{"formula": "Ca3Ga4Si2", "sg": "C2/m", "case": "+2% uniaxial strain along [100]", "xc": "DFT (LDA)", "density of states within about 0.2 eV of the Fermi level [states/eV per atom]": 0.301}
{"formula": "monoclinic CoY3Te", "sg": "P21/m", "xc": "hybrid DFT (HSE06)", "density of states within about 0.2 eV of the Fermi level [states/eV per atom]": 0.386}
{"formula": "rhombohedral SnZn6", "sg": "R-3m", "case": "lattice fixed to that of Ag6Sn", "xc": "DFT (PBEsol)", "density of states within about 0.2 eV of the Fermi level [states/eV per atom]": 0.371}
{"formula": "tetragonal ZnFeTi4", "sg": "P4/mmm", "xc": "DFT (r2SCAN)", "density of states within about 0.2 eV of the Fermi level [states/eV per atom]": 0.611}
{"formula": "orthorhombic Mn2MgNP", "sg": "Cmcm", "xc": "WC", "density of states within about 0.2 eV of the Fermi level [states/eV per atom]": 0.799}
{"formula": "Sn3ZnS4", "sg": "R-3m", "xc": "DFT (r2SCAN)", "density of states within about 0.2 eV of the Fermi level [states/eV per atom]": 0.067}
{"formula": "orthorhombic Pd2B", "sg": "Pnnm", "case": "+0.75% equibiaxial strain in (001)", "xc": "DFT (PBEsol)", "density of states within about 0.2 eV of the Fermi level [states/eV per atom]": 0.269, "energy relative to the unstrained cell [meV/atom]": 1.126, "mean in-plane stress, positive in tension [GPa]": 1.983}
{"formula": "Ni4Pt3", "sg": "Imm2", "xc": "DFT (r2SCAN)", "density of states within about 0.2 eV of the Fermi level [states/eV per atom]": 1.045, "spin polarisation near the Fermi level [%]": -67.58, "largest spin moment on one atom [μB]": 0.871}
{"formula": "monoclinic MoSr3S6", "sg": "C2/m", "xc": "DFT (LDA)", "remark": "doubtful: it relaxed to a cell whose proportions differ from the given one's by over 8%", "density of states within about 0.2 eV of the Fermi level [states/eV per atom]": 0.264}
{"formula": "monoclinic PtTi2ZrSi4", "sg": "Pm", "case": "+1.6% equibiaxial strain in (001)", "xc": "DFT (PBEsol)", "density of states within about 0.2 eV of the Fermi level [states/eV per atom]": 0.616, "energy relative to the unstrained cell [meV/atom]": 4.209, "mean in-plane stress, positive in tension [GPa]": 2.662}
{"formula": "Hf3C2", "sg": "P4/mbm", "xc": "DFT (PBEsol)", "remark": "doubtful", "density of states within about 0.2 eV of the Fermi level [states/eV per atom]": 0.587}
{"formula": "CsMg2Sn2As3", "sg": "Pmmm", "xc": "TASK", "density of states within about 0.2 eV of the Fermi level [states/eV per atom]": 0.138}